First-principles data

According to r2SCAN+rVV10, R-3m KLaTe2(10-14) on F-43m InSb(110) has a work of separation of 0.424 J/m², a shortest distance across of 3.01 Å and an interface dipole of -0.720 eV.
According to r2SCAN+rVV10, I-42d ZnSnAs2 (110) on top of P4_2/mnm MgF2 (101), coincidence cell 2 has a work of separation of 0.272 J/m², a shortest distance across of 2.29 Å and an interface dipole of -0.0438 eV.
According to r2SCAN+rVV10, F-43m InP (100) on top of P6_3/mmc CuAlO2 (10-10) has a work of separation of 0.731 J/m², a shortest distance across of 2.14 Å and an interface dipole of 0.655 eV.
At the r2SCAN+rVV10 level, Cmcm FeAl6 (100) on top of F-43m YNiBi (110) (remark: this method failed a lab check: work of separation) shows a work of separation of 2.33 J/m².
According to r2SCAN+rVV10, Fm-3m Ca (110) on top of Pnma YScO3 (100) (remark: this method failed a lab check: work of separation) has a work of separation of 1.34 J/m².
According to r2SCAN+rVV10, P6_3/mmc Re (0001) on top of Im-3m Fe (110) has a work of separation of 5.12 J/m², a shortest distance across of 2.43 Å and a contact potential of -0.114 eV.
At the r2SCAN+rVV10 level, Fm-3m Pt(111) on P63/mmc TlInS2(0001) (remark: this method failed a lab check: work of separation) shows a work of separation of 1.14 J/m².
At the r2SCAN+rVV10 level, Fm-3m Rh (111) on top of P-4m2 InGaP2 (100) [zincblende (110)] (remark: this method failed a lab check: work of separation) shows a work of separation of 3.06 J/m².
According to r2SCAN+rVV10, Pm-3m VIr3 (111) on top of Pnma BaSi2O5 (100) (remark: this method failed a lab check: work of separation) has a work of separation of 0.387 J/m².
At the r2SCAN+rVV10 level, P4/nmm NaMgAs (001) on top of P-4m2 InGaSb2 (100) [zincblende (110)], coincidence cell 2 shows a work of separation of 0.386 J/m², a shortest distance across of 2.85 Å and an interface dipole of -1.93 eV.
According to r2SCAN+rVV10, R3m InSe (0001) on top of F-43m GaAs (111)A, coincidence cell 2 has a work of separation of 0.367 J/m², a shortest distance across of 3.01 Å and an interface dipole of -0.247 eV.
According to r2SCAN+rVV10, P-3m1 SnS2(0001) on R-3m Cs2O(0001) has a work of separation of 0.520 J/m², a shortest distance across of 3.39 Å and an interface dipole of 3.42 eV.
At the r2SCAN+rVV10 level, Fm-3m HfC(100) on Fm-3m HfN(100) shows a work of separation of 4.49 J/m², a shortest distance across of 2.22 Å and a contact potential of 1.89 eV.
At the r2SCAN+rVV10 level, P4_132 Ta3Al2C (100) on top of Pm-3m YbHg (100) shows a work of separation of 2.67 J/m², a shortest distance across of 2.43 Å and a contact potential of 0.851 eV.
According to r2SCAN+rVV10, R-3m Bi2Te3 (0001) on top of P4_2/mnm FeGa3 (111) has a work of separation of 0.794 J/m², a shortest distance across of 2.59 Å and an interface dipole of 0.767 eV.
According to r2SCAN+rVV10, C2/m CuNbO3 (110) on top of C2/c Y2SiO5 (10-1) has a work of separation of 1.37 J/m², a shortest distance across of 1.92 Å and an interface dipole of 0.988 eV.